Computed values

Task: estimate the revPBE result for FeRu [P4/mmm, No. 123] (remark: doubtful: it includes the strain energy of another functional's geometry).
Answer: ΔE_mix vs. Fm-3m Ru and Fm-3m Fe 32.73 meV atom⁻¹